- lateral Ge transport along the coincidence interface of the (111) face of Cu with the Si-terminated (111) face of 3C-SiC, domain-matched at 13:9 surface unit cells, 13.9° twist, SiC carrying strains of -1.4% and -1.4%: DFT-r2SCAN (remark: this method missed its lab check; an idealized interface) migration energy of the substitutional germanium–copper vacancy complex along [$\bar{1}$01] 0.96 eV, migration energy of the substitutional germanium–copper vacancy complex along [1$\bar{2}$1] 0.96 eV
- gaseous ScCl3(OH2), name: aquatrichloroscandium: binary-encounter-Bethe (BEB) theory on G0W0 levels//ωB97X-D3(BJ) (remark: not checked against measurements) electron-impact total ionization cross section (TICS) at 12 eV 0.184 Å², electron-impact total ionization cross section (TICS) at 15 eV 2.75 Å², electron-impact total ionization cross section (TICS) at 20 eV 6.68 Å², electron-impact total ionization cross section (TICS) at 30 eV 11.8 Å², electron-impact total ionization cross section (TICS) at 50 eV 15.7 Å², electron-impact total ionization cross section (TICS) at 70 eV 16.4 Å²
- P substituting for the Si of a Si dangling bond with three N back-bonds near the interface of Si$_3$N$_4$ on the polar faces of Al$_{0.25}$Ga$_{0.75}$N, a-Si$_3$N$_4$/Al$_{0.25}$Ga$_{0.75}$N(000$\bar{1}$) N-face, interface 2, 5.1 Å into the a-Si$_3$N$_4$: HISS (remark: one site in one model; a metastable level in HSE06; the defect moves or rebonds away from this site; a nearby site is lower; a lower state of another sort isn't counted; the same calculation in HSE06 missed its lab check) +2/+1 CTL relative to the Al$_{0.25}$Ga$_{0.75}$N VBM 1.81 eV
- Ge(111) surface with each topmost Ge atom bonded to one H atom, etch step (*Ge)SiI3 + H(g) → *Ge• + SiHI3(g) (H• breaking the last Si-Ge back bond, from the Si side), simulation box with 1.25 nm² in-plane area: r²SCAN+rVV10 (remark: its k-points omit Γ, so the gap may be too wide) theoretical gap between the highest occupied and lowest unoccupied levels of the thin slab before reaction, including surface states 1.49 eV, theoretical gap between the highest occupied and lowest unoccupied levels of the thin slab at the TS, including surface states 0.07 eV, theoretical gap between the highest occupied and lowest unoccupied levels of the thin slab, surface states included, after the step and loss of any gaseous product 0.57 eV
- otherwise H-covered Si(001)-2×1, band of the scissor of GeH2 bonded to Ge and Si (one mode per cell) at the reacting site after the step Ge2H6(g) → Ge2H5* + H* (at the two atoms of one dimer (bare Si and bare Si)), 2.4 nm² cell: rev-vdW-DF2 (remark: the product may have lower forms) harmonic frequency 826 cm^-1
- polar orthorhombic (Pca21) HfO2 with La on 12.5% of the cation sites and compensating vacancies on 3.12% of the O sites, with the dopants filling adjacent cation planes in turn, normal to the polar phase's b axis, stress-free, Hf28La4O62 cell, lowest unconstrained path found for polarization reversal in 32 formula units: DFT (LDA) (remark: not checked against measurements) switching barrier E$_b$ 52.2 meV per formula unit
- amorphous In-Ga-Zn-O (In:Ga:Zn = 2:3:1), In atom (bonded to 5 O at 2.06 to 2.22 Å), pristine, quenched model 4: HSE06 on r²SCAN geometries (remark: such values missed their lab check, which had only other elements; a learned potential made the glass; the sign means little, as η is near 1) ¹¹⁵In NMR quadrupolar coupling parameter C_Q 144 MHz
- the aqueous reaction CH3C(O)OOH + Si(OH)3(Si(OH)3) → CH3COOH + Si(OH)3(OSi(OH)3), undissociated molecules at 1 mol/L in pure water, no explicit solvent: PBE0-D3(BJ)/SMD//B3LYP-D4 (remark: checked against only a few measurements) ΔG at 25 °C -565.5 kJ mol⁻¹
- aqueous Si-Si cleavage reaction between HF and the Si(OH)$_3$-Si(SiH$_3$)$_3$ cluster model of silicon, explicit solvation by 3 further H2O, 1 mol dm⁻³ etchant, by an associative mechanism: ωB97M-V/SMD//B3LYP-D4 (remark: this method missed its lab check; in ωB97M-V/SMD it lies below a neighboring minimum, so is no barrier from that side) Gibbs free energy of TS3 (H transfer) relative to the separated reactants at 25 °C 26.0 kJ mol⁻¹
- a-InZnO (In:Zn = 5:1), In atom (bonded to 5 O; to 6 O without the defect; 3.66 Å from the defect) at an O vacancy with one H 2.8 Å away (charge -1; as H on metal; the missing O was bonded to 2 In and 1 Zn; the metals nearest to the vacant site are In at 1.8 Å, Zn at 1.9 Å, In at 2.5 Å, Zn at 2.7 Å and In at 3.6 Å): DFT-r2SCAN (remark: such values missed their lab check, which had only other elements; a learned potential made the glass; it may ionize in a larger cell; metals trap two of the electrons, and in HSE06 such forms are almost never as stable as charge +1) ¹¹⁵In NMR quadrupolar coupling parameter C_Q 296 MHz, asymmetry parameter η of the electric field gradient tensor 0.48
- reaction Ru(Me-amd)2(CO)2* → Ru(Me-amd)(CO)2* + Me-amd* on Ru(10-15) precovered with 5.9 NH per nm², 1.69 nm² cell, Me-amd: N,N'-dimethylacetamidinate: optB88-vdW//rev-vdW-DF2 (remark: the same calculation in rev-vdW-DF2 missed its lab check on clean surfaces' barriers; the layer rearranges into a higher form than its reference, and a lower one may exist; the search may have missed a lower arrangement of the layer) activation barrier relative to the adsorbed reactant 0.18 eV, energy of the activated complex relative to the reactant in the gas phase -2.66 eV, transition-state destabilization relative to the clean surface, both energies referenced to the gas (positive = less stable) 2.81 eV
- gaseous Ti(GeH3)(NMe2)3⁻, doublet, anion of: tris(dimethylamido)(germyl)titanium: ωB97X-D3(BJ) energy of zero-point vibrations 7.199 eV